Computed values

RbIO2F2 in Pca21, neutral F vacancy (3-fold site), 24-atom cell, from the pure elements / HSE / formation energy E_f 3.6 eV
HfTiMo₂N₂ in No. 6, neutral vacant hafnium site, 24-atom cell / r²SCAN / near-Fermi-level density of states (DOS, window half-width ≈ 0.4 eV) 0.399 states/eV per atom
NaNbRhIn in No. 216 / LDA (remark: doubtful) / conduction-band effective mass 0.16 m_0
PtCuAg₄ in No. 12 / EAM (force field) / transverse acoustic velocity vT in polycrystalline form 1.867 km/s / Debye temperature from elastic constants 250.5 K
LaTiGe(1 0 0) surface in No. 129, 8.2 Å film / GGA-PBEsol / electron work function 3.1 eV
Mn2AlSi in I4/mmm, (100) surface, 7.5 Å film / r²SCAN / mean nearest-neighbor separation 2.542 Å / film thickness (nucleus to nucleus) 6.042 Å / minimum distance between any two atoms 2.518 Å
CoTcCl₆ in No. 162, neutral technetium self-interstitial, 24-atom cell / r²SCAN+rVV10 / greatest distance moved by any host atom 2.928 Å
Ba₄Bi₂S(0 0 1) surface in No. 12, 8.4 Å film / r²SCAN / EA 2.2 eV
famatinite Cu₃SbS₄, tellurium replacing copper (site 1 of 2), 1 in 12 / LDA / near-Fermi-level density of states (DOS, window half-width ≈ 0.4 eV) 0.364 states/eV per atom
TaPt₂(0 0 1) surface in No. 62, 17.0 Å film / GGA-PBEsol / electron work function 4.2 eV
Fe₆CoNi in No. 123 / HSE / magnetization M 2.4 μB/atom
RuRh₂NiAl₄(1 1 0) surface in No. 99, 4.2 Å film / r²SCAN+rVV10 / electron work function 4.8 eV